First-principles data

1. rupture by HF in an aqueous medium of the silicon-silicon bond in the Si(GeH₃)₂(OH)-SiH₃ cluster used to model SiGe, 3 further explicit waters, etchant at 1 mol/L, associative path: ωB97M-V/C-PCM//B3LYP-D4 (remark: this method missed its lab check; the change with temperature is unreliable) log10 of the Eyring rate constant per bond (s⁻¹) at 80 °C and 1 M etchant -4.7